Relaxed structures from a DFT study of Bi on Mo's site in free-standing monolayer 2H-MoTe2

They can include metastable forms and reference structures, such as a clean host or a free molecule. Learned potentials proposed many of the starting structures, and made any amorphous part.

A slab (BiMo35Te72, net moment 3 μB), relaxed in HSE06:
108
Lattice="21.0747 0 0 -10.5374 18.2512 0 0 0 20" pbc="T T F"
Te 0.004 2.326 8.12
Te -8.518 17.089 8.119
Te 8.528 17.09 8.121
Te 3.513 2.026 8.243
Te 7.042 2.028 8.217
Te 10.542 2.032 8.215
Te 14.043 2.028 8.218
Te 17.572 2.026 8.247
Te 5.279 5.081 8.217
Te 8.789 5.073 8.213
Te 12.296 5.072 8.216
Te 15.806 5.081 8.219
Te -1.775 5.179 8.18
Te 1.784 5.179 8.184
Te -3.514 8.141 8.205
Te 3.524 8.142 8.202
Te 7.033 8.111 8.214
Te 10.542 8.11 8.216
Te 14.052 8.111 8.214
Te 0.005 8.151 8.215
Te -5.242 11.134 8.205
Te 5.253 11.135 8.204
Te 8.779 11.146 8.218
Te 12.305 11.145 8.218
Te -1.744 11.159 8.206
Te 1.754 11.159 8.208
Te -6.938 14.122 8.181
Te 6.949 14.123 8.182
Te -3.474 14.177 8.216
Te 0.005 14.188 8.208
Te 3.486 14.178 8.217
Te 10.542 14.203 8.248
Te -5.158 17.204 8.185
Te -1.722 17.23 8.202
Te 1.734 17.23 8.204
Te 5.169 17.205 8.183
Bi 0.006 0.001 9.996
Mo 10.542 0 10.003
Mo 5.285 3.049 10
Mo 8.792 3.047 10.002
Mo 12.292 3.044 10.003
Mo 15.797 3.051 10.003
Mo -1.79 3.22 10
Mo 1.801 3.215 9.999
Mo -3.517 6.136 10.002
Mo 0.002 6.13 10.001
Mo 3.53 6.14 10.001
Mo 7.036 6.088 10.002
Mo 10.542 6.084 10.003
Mo 14.05 6.09 10.003
Mo -5.264 9.126 10.003
Mo -1.759 9.148 10.003
Mo 1.77 9.146 10.002
Mo 5.272 9.127 10.002
Mo 8.784 9.121 10.003
Mo 12.301 9.12 10.003
Mo -6.98 12.134 10.003
Mo 6.99 12.134 10.003
Mo -3.492 12.151 10.003
Mo 0.004 12.168 10.003
Mo 3.505 12.151 10.003
Mo 10.542 12.153 10.002
Mo -8.642 15.089 10.001
Mo 8.653 15.09 10.002
Mo -5.226 15.185 10.002
Mo -1.73 15.209 10.003
Mo 1.74 15.208 10.003
Mo 5.238 15.19 10.003
Mo -6.85 18.201 10
Mo -3.453 18.235 10.002
Mo 3.467 18.235 10.003
Mo 6.859 18.198 10.002
Te 3.512 2.026 11.756
Te 7.04 2.028 11.785
Te 10.541 2.032 11.791
Te 14.044 2.028 11.788
Te 17.573 2.026 11.756
Te 5.278 5.08 11.785
Te 8.788 5.072 11.792
Te 12.296 5.072 11.791
Te 15.807 5.081 11.787
Te -1.773 5.177 11.822
Te 1.784 5.177 11.817
Te -3.514 8.141 11.801
Te 3.524 8.141 11.802
Te 7.032 8.11 11.791
Te 10.542 8.11 11.791
Te 14.052 8.111 11.793
Te 0.005 8.15 11.788
Te -5.243 11.135 11.801
Te 5.253 11.135 11.801
Te 8.78 11.146 11.787
Te 12.305 11.146 11.787
Te -1.744 11.159 11.799
Te 1.755 11.158 11.798
Te -6.939 14.124 11.822
Te 6.949 14.124 11.822
Te -3.475 14.177 11.789
Te 0.005 14.188 11.798
Te 3.486 14.178 11.788
Te 10.543 14.204 11.755
Te -5.16 17.204 11.817
Te -1.723 17.23 11.802
Te 1.734 17.23 11.802
Te 5.17 17.205 11.822
Te 0.005 2.323 11.877
Te -8.521 17.092 11.878
Te 8.531 17.091 11.881

A slab (BiMo35Te72, charge -1), relaxed in HSE06:
108
Lattice="21.0747 0 0 -10.5374 18.2512 0 0 0 20" pbc="T T F"
Te 3.521 2.033 8.233
Te 7.041 2.026 8.225
Te 10.541 2.031 8.219
Te 14.041 2.026 8.225
Te 17.564 2.032 8.237
Te 0.003 2.346 8.188
Te 5.275 5.085 8.225
Te 8.787 5.074 8.216
Te 12.294 5.074 8.216
Te 15.806 5.085 8.225
Te -1.789 5.192 8.179
Te 1.793 5.187 8.181
Te 0.003 8.148 8.225
Te 7.029 8.114 8.218
Te 10.541 8.111 8.216
Te 14.052 8.114 8.218
Te -3.515 8.152 8.2
Te 3.521 8.15 8.199
Te -5.235 11.132 8.2
Te 5.242 11.132 8.199
Te 8.775 11.147 8.225
Te 12.307 11.146 8.225
Te -1.743 11.161 8.206
Te 1.75 11.161 8.206
Te -6.935 14.107 8.179
Te 6.942 14.108 8.18
Te -3.479 14.18 8.225
Te 0.003 14.186 8.207
Te 3.485 14.18 8.225
Te 10.542 14.196 8.238
Te -8.505 17.082 8.19
Te 8.512 17.082 8.193
Te -5.149 17.21 8.181
Te -1.719 17.225 8.199
Te 1.723 17.226 8.2
Te 5.15 17.21 8.18
Bi 0.008 0.007 9.991
Mo 5.279 3.047 10
Mo 8.793 3.049 10.003
Mo 12.289 3.048 10.004
Mo 15.803 3.048 10.001
Mo -1.818 3.232 9.997
Mo 1.832 3.224 9.997
Mo 0.002 6.12 10
Mo 7.036 6.091 10.003
Mo 10.54 6.086 10.004
Mo 14.045 6.092 10.004
Mo -3.517 6.161 10.002
Mo 3.521 6.16 10.001
Mo -5.258 9.132 10.003
Mo 5.263 9.132 10.003
Mo 8.784 9.119 10.003
Mo 12.298 9.119 10.004
Mo -1.764 9.154 10.003
Mo 1.771 9.153 10.003
Mo -6.96 12.126 10.002
Mo -3.492 12.147 10.003
Mo 3.499 12.147 10.003
Mo 6.966 12.126 10.002
Mo 0.003 12.169 10.004
Mo 10.541 12.163 10.001
Mo -8.647 15.061 9.997
Mo 8.656 15.061 9.998
Mo -5.236 15.193 10.001
Mo -1.725 15.209 10.003
Mo 1.731 15.209 10.003
Mo 5.241 15.194 10.001
Mo -6.829 18.226 9.997
Mo -3.442 18.221 10.002
Mo 0.002 18.243 10.004
Mo 3.446 18.222 10.002
Mo 6.833 18.218 9.998
Te 3.518 2.032 11.763
Te 7.039 2.026 11.779
Te 10.541 2.031 11.789
Te 14.043 2.026 11.779
Te 17.567 2.031 11.759
Te 0.003 2.34 11.802
Te 5.274 5.083 11.778
Te 8.786 5.073 11.792
Te 12.295 5.073 11.791
Te 15.807 5.083 11.78
Te -1.787 5.188 11.82
Te 1.792 5.183 11.818
Te 0.003 8.146 11.779
Te 3.52 8.149 11.806
Te 7.029 8.114 11.788
Te 10.54 8.112 11.791
Te 14.052 8.114 11.789
Te -3.514 8.15 11.806
Te -5.236 11.133 11.806
Te 5.243 11.132 11.806
Te 8.776 11.149 11.779
Te 12.306 11.149 11.78
Te -1.743 11.161 11.801
Te 1.75 11.161 11.8
Te -6.938 14.11 11.821
Te 6.945 14.111 11.82
Te -3.481 14.182 11.78
Te 0.003 14.187 11.8
Te 3.487 14.181 11.78
Te 10.542 14.199 11.759
Te -8.511 17.085 11.801
Te 8.518 17.086 11.797
Te -5.153 17.211 11.819
Te -1.721 17.226 11.806
Te 1.725 17.226 11.806
Te 5.155 17.21 11.82

A slab (BiMo35Te72, charge -1, net moment 2 μB), relaxed in HSE06:
108
Lattice="21.0747 0 0 -10.5374 18.2512 0 0 0 20" pbc="T T F"
Te -8.532 17.084 8.128
Te 8.536 17.083 8.128
Te 7.034 2.025 8.218
Te 10.541 2.031 8.216
Te 14.048 2.025 8.218
Te 0.004 2.34 8.154
Te 5.273 5.083 8.222
Te 8.785 5.072 8.214
Te 12.297 5.072 8.214
Te 15.809 5.084 8.222
Te -1.781 5.197 8.175
Te 1.788 5.196 8.176
Te 7.031 8.115 8.211
Te 10.541 8.115 8.218
Te 14.051 8.115 8.212
Te -3.516 8.152 8.2
Te 0.003 8.158 8.219
Te 3.523 8.152 8.2
Te -5.242 11.139 8.207
Te 5.249 11.138 8.206
Te -1.743 11.163 8.202
Te 1.75 11.163 8.202
Te 8.778 11.155 8.216
Te 12.304 11.155 8.216
Te -6.922 14.118 8.161
Te 6.929 14.118 8.161
Te -3.47 14.177 8.212
Te 0.003 14.19 8.207
Te 3.476 14.177 8.212
Te -5.163 17.198 8.181
Te -1.726 17.23 8.201
Te 1.732 17.231 8.201
Te 5.169 17.197 8.181
Te 3.502 2.029 8.252
Te 17.58 2.028 8.252
Te 10.54 14.229 8.275
Bi 0.001 0.005 10
Mo 8.788 3.045 10
Mo 12.294 3.044 10
Mo 5.285 3.051 10
Mo 15.796 3.052 10
Mo -1.786 3.246 10
Mo 1.794 3.244 10
Mo 0.003 6.138 10
Mo 7.035 6.095 10
Mo 10.541 6.084 10
Mo 14.047 6.095 10
Mo -3.515 6.155 10
Mo 3.522 6.155 10
Mo -5.265 9.13 10
Mo 5.271 9.129 10
Mo 8.778 9.128 10
Mo 12.303 9.128 10
Mo -1.763 9.158 10
Mo 1.77 9.158 10
Mo -6.979 12.143 10
Mo 6.986 12.143 10
Mo 10.541 12.149 10
Mo -3.487 12.154 10
Mo 0.003 12.169 10
Mo 3.494 12.153 10
Mo -8.587 15.083 10
Mo 8.594 15.082 10
Mo -5.221 15.171 10
Mo -1.73 15.209 10
Mo 1.737 15.209 10
Mo 5.228 15.171 10
Mo -6.843 18.19 10
Mo -3.455 18.231 10
Mo 0.003 18.247 10
Mo 3.462 18.23 10
Mo 6.848 18.188 10
Te 3.502 2.029 11.748
Te 17.58 2.028 11.748
Te 10.54 14.229 11.725
Te 7.034 2.026 11.783
Te 10.541 2.031 11.785
Te 14.048 2.026 11.782
Te 0.004 2.34 11.846
Te 5.273 5.083 11.778
Te 8.785 5.072 11.786
Te 12.297 5.072 11.786
Te 15.809 5.084 11.779
Te -1.781 5.197 11.825
Te 1.788 5.196 11.824
Te 7.031 8.115 11.789
Te 10.541 8.115 11.782
Te 14.051 8.115 11.789
Te -3.516 8.152 11.8
Te 0.004 8.158 11.782
Te 3.523 8.151 11.8
Te -5.242 11.139 11.794
Te 5.249 11.138 11.794
Te -1.743 11.163 11.799
Te 1.75 11.163 11.799
Te 8.778 11.155 11.784
Te 12.304 11.155 11.784
Te -6.922 14.118 11.839
Te 6.929 14.118 11.839
Te -3.47 14.177 11.788
Te 0.003 14.19 11.794
Te 3.476 14.177 11.788
Te -5.163 17.198 11.819
Te -1.726 17.23 11.799
Te 1.732 17.231 11.799
Te 5.169 17.197 11.82
Te -8.532 17.084 11.872
Te 8.536 17.083 11.872

A slab (BiMo35Te72, charge -2, net moment 1 μB), relaxed in HSE06:
108
Lattice="21.0747 0 0 -10.5374 18.2512 0 0 0 20" pbc="T T F"
Te -8.478 17.106 8.043
Te 8.479 17.107 8.043
Te 7.029 2.026 8.217
Te 10.537 2.031 8.218
Te 14.045 2.026 8.216
Te 0 2.224 8.217
Te 5.259 5.076 8.225
Te 8.778 5.074 8.218
Te 12.296 5.074 8.219
Te 15.815 5.077 8.224
Te -1.77 5.18 8.169
Te 1.77 5.18 8.17
Te -3.517 8.147 8.206
Te 3.517 8.147 8.205
Te 7.025 8.119 8.218
Te 10.537 8.116 8.215
Te 14.049 8.118 8.217
Te 0 8.153 8.218
Te -5.25 11.148 8.203
Te 5.25 11.148 8.203
Te -1.748 11.161 8.205
Te 1.748 11.161 8.206
Te 8.779 11.161 8.219
Te 12.296 11.161 8.22
Te -6.961 14.153 8.21
Te -3.471 14.17 8.207
Te 0 14.186 8.207
Te 3.471 14.17 8.206
Te 6.961 14.154 8.211
Te 10.538 14.229 8.24
Te -5.14 17.191 8.17
Te -1.725 17.226 8.204
Te 1.725 17.226 8.205
Te 5.14 17.191 8.17
Te 3.48 2.012 8.272
Te 17.594 2.012 8.273
Mo 5.285 3.045 10.001
Mo 8.783 3.043 10.001
Mo 12.292 3.043 10.001
Mo 15.789 3.045 10.001
Mo -1.769 3.247 10.001
Mo 1.769 3.246 10.001
Mo -3.507 6.147 10.001
Mo -0.001 6.137 10.001
Mo 3.508 6.148 10.001
Mo 7.023 6.094 10.001
Mo 10.537 6.09 10.001
Mo 14.052 6.095 10.001
Mo -5.265 9.14 10.001
Mo 5.265 9.141 10.001
Mo 8.784 9.13 10.001
Mo 12.291 9.129 10.001
Mo -1.763 9.156 10.001
Mo 1.764 9.155 10.001
Mo -6.986 12.137 10.001
Mo 6.987 12.136 10.001
Mo -3.494 12.154 10.001
Mo 0 12.169 10.001
Mo 3.494 12.155 10.001
Mo 10.537 12.178 10.001
Mo -8.69 15.142 10
Mo 8.691 15.143 10
Mo -5.196 15.185 10.001
Mo -1.734 15.199 10.001
Mo 1.735 15.198 10.001
Mo 5.195 15.185 10.001
Bi 10.539 17.89 9.999
Mo -6.819 18.147 10.001
Mo 6.82 18.147 10
Mo -3.45 18.233 10.001
Mo 0 18.244 10.001
Mo 3.45 18.234 10.001
Te 3.48 2.012 11.729
Te 17.594 2.012 11.728
Te 7.029 2.025 11.785
Te 10.537 2.031 11.784
Te 14.046 2.026 11.785
Te 0 2.224 11.784
Te 5.259 5.076 11.777
Te 8.778 5.074 11.784
Te 12.296 5.074 11.783
Te 15.815 5.076 11.777
Te -1.77 5.18 11.833
Te 1.77 5.18 11.832
Te -3.517 8.147 11.796
Te 3.517 8.147 11.797
Te 7.025 8.119 11.784
Te 10.537 8.116 11.787
Te 14.049 8.118 11.784
Te 0 8.153 11.783
Te -5.25 11.148 11.798
Te 5.25 11.148 11.798
Te -1.748 11.161 11.797
Te 1.748 11.161 11.796
Te 8.779 11.161 11.782
Te 12.296 11.161 11.781
Te -6.961 14.154 11.791
Te -3.471 14.17 11.795
Te 0 14.186 11.795
Te 3.471 14.17 11.796
Te 6.961 14.154 11.79
Te 10.538 14.229 11.761
Te -5.14 17.191 11.832
Te -1.725 17.226 11.797
Te 1.725 17.226 11.797
Te 5.14 17.191 11.831
Te -8.479 17.107 11.957
Te 8.48 17.108 11.957

A slab (BiMo35Te72, charge +2, net moment 1 μB), relaxed in rev-vdW-DF2:
108
Lattice="21.2289 0 0 -10.6145 18.3848 0 0 0 20" pbc="T T F"
Te -1.804 5.237 8.13
Te 1.803 5.225 8.139
Te -6.995 14.211 8.147
Te 6.992 14.212 8.14
Te -5.188 17.337 8.146
Te 5.177 17.329 8.13
Te 3.546 2.048 8.196
Te 7.093 2.044 8.192
Te 14.143 2.043 8.197
Te 17.702 2.036 8.207
Te 10.615 2.051 8.177
Te -0.001 2.383 8.171
Te 5.317 5.117 8.194
Te 8.849 5.11 8.188
Te 12.381 5.108 8.187
Te 15.917 5.116 8.196
Te -3.551 8.201 8.179
Te 0.002 8.203 8.206
Te 3.554 8.198 8.178
Te 7.085 8.166 8.174
Te 10.614 8.167 8.188
Te 14.145 8.167 8.178
Te -5.286 11.21 8.177
Te -1.76 11.24 8.176
Te 1.763 11.238 8.174
Te 5.292 11.209 8.178
Te 8.841 11.222 8.195
Te 12.391 11.22 8.193
Te -3.511 14.283 8.201
Te 0 14.288 8.175
Te 3.512 14.281 8.206
Te 10.614 14.288 8.195
Te -8.577 17.209 8.175
Te 8.549 17.194 8.172
Te -1.736 17.357 8.177
Te 1.737 17.359 8.178
Mo 10.615 0.015 9.999
Bi 21.221 0.003 10
Mo 5.316 3.066 9.999
Mo 8.858 3.065 9.999
Mo 12.374 3.062 10
Mo 15.925 3.063 10
Mo -1.844 3.287 10
Mo 1.865 3.259 10
Mo -0.005 6.134 10
Mo 7.081 6.142 10
Mo 10.616 6.128 10
Mo 14.15 6.137 10
Mo -3.537 6.172 10
Mo 3.542 6.173 10
Mo -1.786 9.216 10
Mo 1.79 9.216 10
Mo 5.326 9.182 10
Mo 8.836 9.181 10
Mo 12.388 9.181 10
Mo 15.909 9.185 10
Mo -7.037 12.225 10.001
Mo -3.525 12.232 10
Mo 3.528 12.226 10
Mo 7.039 12.232 10
Mo 10.618 12.248 10.001
Mo 0.003 12.255 10
Mo 8.727 15.139 10.001
Mo -8.729 15.159 10.001
Mo -5.295 15.314 10
Mo -1.741 15.321 10
Mo 1.74 15.323 10
Mo 5.3 15.322 10
Mo 6.845 18.339 10
Mo -6.877 18.362 10
Mo -3.49 18.366 9.999
Mo 3.501 18.36 10
Te 3.546 2.049 11.803
Te 7.093 2.044 11.806
Te 14.143 2.043 11.803
Te 17.702 2.037 11.793
Te 10.615 2.051 11.822
Te -0.001 2.383 11.828
Te 5.317 5.117 11.805
Te 8.849 5.109 11.811
Te 12.381 5.108 11.812
Te 15.917 5.116 11.804
Te -3.551 8.201 11.822
Te 0.003 8.203 11.794
Te 3.554 8.198 11.821
Te 7.085 8.166 11.826
Te 10.614 8.167 11.812
Te 14.145 8.166 11.822
Te -5.286 11.21 11.823
Te -1.759 11.24 11.824
Te 1.763 11.238 11.826
Te 5.291 11.208 11.822
Te 8.841 11.222 11.805
Te 12.392 11.22 11.808
Te -3.511 14.284 11.799
Te 0 14.288 11.824
Te 3.512 14.281 11.794
Te 10.614 14.287 11.806
Te -8.577 17.209 11.825
Te 8.549 17.194 11.829
Te -1.736 17.358 11.822
Te 1.737 17.359 11.821
Te -1.804 5.237 11.87
Te 1.803 5.225 11.861
Te -6.995 14.211 11.854
Te 6.992 14.212 11.861
Te -5.188 17.337 11.853
Te 5.177 17.329 11.87

A slab (BiMo35Te72, charge +1, net moment 2 μB), relaxed in rev-vdW-DF2:
108
Lattice="21.2289 0 0 -10.6145 18.3848 0 0 0 20" pbc="T T F"
Te -1.804 5.224 8.146
Te 1.803 5.224 8.146
Te -6.992 14.211 8.146
Te 6.991 14.211 8.146
Te -5.189 17.334 8.146
Te 5.188 17.334 8.146
Te 3.539 2.043 8.209
Te 7.088 2.043 8.193
Te 10.614 2.049 8.18
Te 14.139 2.044 8.193
Te 17.689 2.043 8.209
Te 0 2.361 8.167
Te 5.314 5.117 8.193
Te 8.848 5.108 8.185
Te 12.38 5.108 8.185
Te 15.914 5.117 8.193
Te -3.55 8.201 8.174
Te -0.001 8.203 8.199
Te 3.548 8.201 8.174
Te 7.082 8.167 8.18
Te 10.614 8.167 8.185
Te 14.146 8.167 8.18
Te -5.287 11.211 8.175
Te -1.762 11.239 8.175
Te 1.76 11.24 8.175
Te 5.286 11.211 8.174
Te 8.84 11.223 8.193
Te 12.388 11.223 8.193
Te -3.511 14.283 8.2
Te -0.001 14.29 8.175
Te 3.51 14.283 8.199
Te 10.614 14.297 8.209
Te -8.57 17.204 8.167
Te 8.568 17.204 8.167
Te -1.738 17.357 8.175
Te 1.737 17.358 8.175
Mo 10.614 0.007 9.998
Bi 21.227 -0.001 10.008
Mo 5.315 3.069 10
Mo 8.855 3.066 9.998
Mo 12.373 3.066 9.998
Mo 15.912 3.069 10
Mo -1.839 3.255 10.002
Mo 1.837 3.256 10.002
Mo -0.001 6.147 10
Mo 7.082 6.136 9.998
Mo 10.614 6.128 9.998
Mo 14.145 6.136 9.998
Mo -3.546 6.181 9.999
Mo 3.545 6.181 9.999
Mo -1.785 9.215 9.998
Mo 1.784 9.215 9.998
Mo 5.313 9.188 9.998
Mo 8.841 9.182 9.998
Mo 12.386 9.182 9.998
Mo 15.914 9.188 9.998
Mo -7.035 12.223 9.999
Mo -3.527 12.232 9.998
Mo 3.526 12.232 9.998
Mo 7.033 12.223 9.999
Mo 10.614 12.246 10
Mo -0.001 12.256 9.997
Mo -8.715 15.165 10.002
Mo 8.714 15.165 10.002
Mo -5.291 15.311 10
Mo -1.743 15.322 9.998
Mo 1.742 15.322 9.998
Mo 5.29 15.311 10
Mo -6.876 18.348 10.002
Mo 6.875 18.348 10.002
Mo -3.489 18.364 9.999
Mo 3.488 18.364 9.999
Te 3.54 2.044 11.793
Te 7.09 2.044 11.805
Te 10.614 2.049 11.816
Te 14.138 2.044 11.805
Te 17.687 2.044 11.793
Te 0 2.366 11.84
Te 5.315 5.118 11.805
Te 8.848 5.109 11.81
Te 12.379 5.109 11.81
Te 15.913 5.118 11.805
Te -3.55 8.202 11.822
Te -0.001 8.204 11.797
Te 3.549 8.202 11.822
Te 7.081 8.167 11.816
Te 10.614 8.166 11.81
Te 14.146 8.167 11.816
Te -5.287 11.21 11.822
Te -1.761 11.24 11.82
Te 1.76 11.24 11.82
Te 5.285 11.21 11.822
Te 8.839 11.222 11.805
Te 12.389 11.222 11.805
Te -3.51 14.282 11.797
Te -0.001 14.289 11.82
Te 3.509 14.282 11.797
Te 10.614 14.295 11.793
Te -8.566 17.201 11.84
Te 8.564 17.201 11.841
Te -1.737 17.357 11.822
Te 1.736 17.357 11.822
Te -1.805 5.227 11.854
Te 1.804 5.227 11.854
Te -6.991 14.209 11.854
Te 6.99 14.208 11.854
Te -5.186 17.333 11.854
Te 5.185 17.333 11.854

A slab (BiMo35Te72, net moment 1 μB), relaxed in rev-vdW-DF2:
108
Lattice="21.2289 0 0 -10.6145 18.3848 0 0 0 20" pbc="T T F"
Te -1.804 5.227 8.15
Te -6.989 14.208 8.149
Te 6.979 14.206 8.144
Te 5.178 17.326 8.146
Te 7.092 2.045 8.201
Te 10.615 2.046 8.191
Te 14.144 2.042 8.196
Te 17.702 2.034 8.226
Te 3.557 2.053 8.198
Te -0.001 2.344 8.163
Te 5.317 5.12 8.201
Te 8.85 5.109 8.189
Te 12.381 5.107 8.193
Te 15.917 5.115 8.198
Te 1.803 5.207 8.172
Te -3.546 8.203 8.179
Te 0.001 8.203 8.2
Te 3.544 8.199 8.174
Te 7.079 8.169 8.19
Te 10.614 8.169 8.192
Te 14.149 8.169 8.189
Te -5.284 11.212 8.179
Te -1.762 11.239 8.18
Te 1.758 11.237 8.181
Te 5.283 11.208 8.179
Te 8.84 11.228 8.195
Te 12.388 11.228 8.197
Te -3.51 14.285 8.2
Te -0.004 14.289 8.182
Te 3.501 14.278 8.199
Te 10.613 14.315 8.226
Te -8.584 17.212 8.163
Te 8.549 17.192 8.152
Te -5.204 17.342 8.172
Te -1.741 17.355 8.174
Te 1.733 17.356 8.18
Mo 3.703 -0.001 10.003
Mo 5.318 3.07 10.004
Mo 8.858 3.072 10.003
Mo 12.379 3.063 10.002
Mo 15.913 3.067 10.001
Mo 1.851 3.207 10.003
Mo -1.808 3.26 10.002
Mo 7.09 6.135 10.003
Mo 10.614 6.128 10.002
Mo 14.147 6.134 10.001
Mo -3.547 6.187 10.001
Mo -0.011 6.158 10.002
Mo 3.552 6.194 10.003
Mo -5.308 9.192 10.001
Mo -1.78 9.216 10.001
Mo 1.783 9.212 10.001
Mo 5.302 9.188 10.001
Mo 8.842 9.189 10.001
Mo 12.386 9.185 10.001
Mo -7.03 12.22 10.001
Mo -3.523 12.235 10.001
Mo 3.522 12.232 10
Mo 7.03 12.221 10
Mo 10.613 12.248 10
Mo -0.003 12.255 10.001
Mo -8.694 15.189 10.002
Mo 8.687 15.166 10
Mo -5.287 15.295 10.002
Mo -1.745 15.323 10.002
Mo 1.74 15.319 10.001
Mo 5.275 15.302 10
Mo 6.863 18.326 10.001
Mo -3.474 18.364 10.003
Mo -0.006 18.382 10.002
Mo 3.483 18.362 10.001
Bi 10.605 18.379 10.001
Te 7.093 2.044 11.806
Te 10.616 2.046 11.814
Te 14.145 2.041 11.807
Te 17.702 2.034 11.776
Te 3.556 2.053 11.808
Te -0.002 2.343 11.841
Te 5.317 5.121 11.806
Te 8.851 5.11 11.816
Te 12.382 5.107 11.811
Te 15.917 5.115 11.805
Te 1.802 5.207 11.833
Te -3.546 8.203 11.823
Te 0.001 8.204 11.803
Te 3.544 8.201 11.829
Te 7.079 8.171 11.813
Te 10.614 8.17 11.811
Te 14.149 8.169 11.813
Te -5.284 11.212 11.823
Te -1.762 11.239 11.822
Te 1.758 11.238 11.82
Te 5.283 11.209 11.822
Te 8.84 11.229 11.806
Te 12.388 11.228 11.804
Te -3.509 14.284 11.803
Te -0.003 14.288 11.82
Te 3.502 14.278 11.802
Te 10.612 14.314 11.775
Te -8.585 17.211 11.842
Te 8.548 17.191 11.848
Te -5.204 17.341 11.833
Te -1.741 17.354 11.83
Te 1.734 17.355 11.822
Te -1.805 5.227 11.854
Te -6.99 14.208 11.854
Te 6.978 14.206 11.856
Te 5.178 17.325 11.855

A slab (BiMo35Te72, charge -1), relaxed in rev-vdW-DF2:
108
Lattice="21.2289 0 0 -10.6145 18.3848 0 0 0 20" pbc="T T F"
Te 3.537 2.041 8.217
Te 7.087 2.041 8.202
Te 10.615 2.044 8.195
Te 14.144 2.041 8.2
Te 17.697 2.039 8.219
Te 0.003 2.353 8.158
Te 5.311 5.116 8.202
Te 8.849 5.109 8.193
Te 12.383 5.108 8.193
Te 15.92 5.116 8.201
Te -1.801 5.223 8.159
Te 1.803 5.222 8.16
Te -3.543 8.206 8.177
Te 0 8.207 8.201
Te 3.544 8.205 8.177
Te 7.077 8.171 8.195
Te 10.615 8.17 8.193
Te 14.153 8.172 8.195
Te -5.28 11.214 8.177
Te -1.76 11.241 8.183
Te 1.759 11.24 8.182
Te 5.28 11.213 8.176
Te 8.839 11.228 8.201
Te 12.391 11.23 8.201
Te -6.992 14.214 8.16
Te 6.991 14.212 8.158
Te -3.507 14.282 8.202
Te -0.001 14.289 8.183
Te 3.505 14.281 8.2
Te 10.614 14.306 8.219
Te -8.576 17.21 8.158
Te 8.573 17.206 8.156
Te -5.19 17.335 8.16
Te 5.189 17.333 8.158
Te -1.736 17.352 8.177
Te 1.736 17.351 8.177
Bi -0.002 0 9.999
Mo 5.314 3.068 10.003
Mo 8.854 3.068 10.003
Mo 12.377 3.068 10.003
Mo 15.917 3.067 10.001
Mo -1.824 3.245 10
Mo 1.829 3.245 10.001
Mo 7.084 6.133 10.003
Mo 10.616 6.129 10.003
Mo 14.148 6.133 10.003
Mo -3.547 6.199 10.002
Mo 0.001 6.164 10.002
Mo 3.548 6.199 10.003
Mo -5.298 9.198 10.003
Mo -1.78 9.218 10.003
Mo 1.781 9.217 10.002
Mo 5.3 9.197 10.003
Mo 8.846 9.185 10.003
Mo 12.385 9.186 10.003
Mo -7.019 12.214 10.002
Mo -3.522 12.234 10.003
Mo 3.522 12.233 10.002
Mo 7.02 12.213 10.002
Mo 0 12.257 10.003
Mo 10.614 12.251 10.002
Mo -8.716 15.183 10.001
Mo 8.714 15.18 10
Mo -5.275 15.303 10.002
Mo -1.741 15.319 10.003
Mo 1.741 15.318 10.002
Mo 5.274 15.302 10.001
Mo -6.89 18.346 10.001
Mo 6.889 18.341 10
Mo -3.472 18.358 10.003
Mo 0 18.376 10.003
Mo 3.473 18.358 10.002
Te 3.535 2.041 11.786
Te 7.087 2.041 11.804
Te 10.616 2.043 11.811
Te 14.145 2.04 11.803
Te 17.698 2.037 11.782
Te 0.002 2.352 11.842
Te 5.311 5.116 11.804
Te 8.848 5.109 11.813
Te 12.383 5.108 11.813
Te 15.921 5.115 11.803
Te -1.801 5.221 11.844
Te 1.802 5.221 11.844
Te -3.543 8.205 11.828
Te 0 8.206 11.803
Te 3.544 8.205 11.828
Te 7.077 8.172 11.811
Te 10.615 8.17 11.813
Te 14.153 8.171 11.81
Te -5.28 11.214 11.828
Te -1.759 11.241 11.822
Te 1.76 11.241 11.822
Te 5.28 11.214 11.827
Te 8.839 11.23 11.803
Te 12.39 11.23 11.803
Te -6.993 14.215 11.844
Te 6.992 14.213 11.843
Te -3.507 14.282 11.804
Te 0 14.289 11.822
Te 3.507 14.281 11.802
Te 10.613 14.307 11.782
Te -8.577 17.21 11.843
Te 8.574 17.206 11.842
Te -5.192 17.335 11.844
Te 5.19 17.334 11.843
Te -1.736 17.351 11.828
Te 1.737 17.351 11.828
